lone Na ad-atom on Cu(110) by transition-state theory on PBEsol with r2SCAN+rVV10's prefactor (remark: the same calculation in r2SCAN+rVV10 missed its lab check on barriers; only a scale, as the barrier is under 3 kT) -> rate per path of hopping in the easiest direction (25 °C) 1.8e+11 s⁻¹, rate per path of hopping in the easiest direction (100 °C) 2.8e+11 s⁻¹, rate per path of hopping in the easiest direction (250 °C) 4.5e+11 s⁻¹, rate per path of hopping in the easiest direction (400 °C) 5.9e+11 s⁻¹
single Mo adatom on the Al(111) surface alloy with 25 at.% Si in the outermost layer by transition-state theory on r2SCAN+rVV10 (remark: not checked against measurements; the adatom is metastable, as it's lower once it enters or rearranges the surface; the added element's arrangement is assumed) -> rate per path of hopping in the easiest direction (25 °C) 7.1e-07 s⁻¹, rate per path of hopping in the easiest direction (100 °C) 0.0050 s⁻¹, rate per path of hopping in the easiest direction (250 °C) 120 s⁻¹, rate per path of hopping in the easiest direction (400 °C) 33000 s⁻¹